First-principles data

Q: What does PBEsol give for Ti2PtAu (P4/mmm)?
A: The DOS within ~0.2 eV of E_F is 1.207 states/eV per atom.